| Formula | Symmetry | System | Method | Remark | Result |
|---|---|---|---|---|---|
| interface model of monoclinic HfO2(001) on a-SiO2 | - | Hf atom (bonded to 8 O at 2.02 to 2.52 Å; 2.3 Å from the defect's centre; 1.1 Å into the monoclinic HfO2 from the interface) at an O vacancy (charge +2; 1.8 Å into the monoclinic HfO2 from the interface) in a stack | r²SCAN ΔSCF on HSE06 geometries | atoms' shifts narrowly missed their lab check; one small model of the interface; atoms move off their sites; the frozen core made Hf's shifts 21% too large in test molecules | ΔBE of Hf 4f (reference: mean line inside monoclinic HfO2, defect absent) 1.52 eV |
| single gas-phase pair of neutral K and Fe atoms | - | ΔE = E_pair − ΣE_atom, lowest electronic state identified | scalar-relativistic r²SCAN | not checked against measurements | energy relative to the separated atoms at R = 1.1 Å 42.52 eV; energy relative to the separated atoms at R = 1.2 Å 27.35 eV; energy relative to the separated atoms at R = 1.3 Å 17.52 eV; energy relative to the separated atoms at R = 1.4 Å 11.26 eV; energy relative to the separated atoms at R = 1.5 Å 7.367 eV; energy relative to the separated atoms at R = 1.6 Å 5.019 eV |
| amorphous InGaZnO4 of low density (5.53 g/cm³) | - | O atom (bonded to 1 In and 2 Zn; 3.01 Å from the defect) at interstitial H (charge -1; as H on metal; nearest metals Zn at 1.6 Å, In at 2.0 Å, Zn at 3.2 Å, Zn at 3.3 Å and In at 3.7 Å) | DFT (r2SCAN) | such values missed their lab check; a learned potential made the glass; usually not the lowest form at this charge | C_Q(¹⁷O) 3.55 MHz; asymmetry parameter of the nuclear quadrupole interaction 0.78 |
| bare TiN(100) | - | reaction SiMe2Cl2 → SiMe2Cl* + Cl* (SiMe2Cl2 = dichlorodimethylsilane), 1.16 nm² cell | r²SCAN+rVV10 | this method missed its lab check on barriers; a lower path may exist | ΔE‡ (from the adsorbed state) 0.21 eV; E_TS relative to the separated reactants -1.40 eV |
| alumina (Al2O3) | #167 | cleavage along the (10-10) plane, corundum lattice, split between atomic layers spaced by 1.15 Å, exposing oxygen on each side | DFT (r2SCAN) | - | rigid decohesion energy at an opening of 1.05 Å 4.717 J m-2; rigid decohesion energy at an opening of 1.4 Å 5.862 J m-2; rigid decohesion energy at an opening of 1.9 Å 6.820 J m-2; rigid decohesion energy at an opening of 2.6 Å 7.417 J m-2; rigid decohesion energy at an opening of 3.6 Å 7.683 J m-2; decohesion energy for complete rigid separation 7.762 J m-2 |
| zinc-blende gallium phosphide | - | substitutional Al on the Ga site, neutral charge state | DFT-PBEsol | - | Al self-force constant (same in all directions) 11.1 eV/Å² |
| β-silicon nitride | - | substitutional C on the Si site adjacent to a N vacancy defect, lowest-energy configuration for each charge state | hybrid DFT (HSE06) | not checked against measurements | minimum eigenvalue of the elastic dipole tensor P(q = +3), electron chemical potential at the VBM (positive for a defect that expands the host) -20.9 eV; P_2 (principal elastic dipole components ordered P_1 ≤ P_2 ≤ P_3, positive = expansive), q = +3, E_F = E_VBM -0.4 eV; most positive principal value of the elastic dipole tensor for charge state +3, Fermi level pinned at the VBM (positive for an expansive defect) 10.9 eV |
| binding of the H2NSO3⁻ anion to [Co(H2O)6]²⁺ yielding [Co(H2NSO3)(H2O)5]⁺ + H2O in water | - | ligand, in any protonation state: sulfamate | ωB97M-V/SMD//B3LYP-D4 with no outer waters | this method missed its lab check; the method's mean absolute error on like measurements is 8.1 log units | log10 of the complex formation constant at 25 °C 2.4; standard Gibbs free energy change for the reaction at 25 °C -13.4 kJ mol⁻¹ |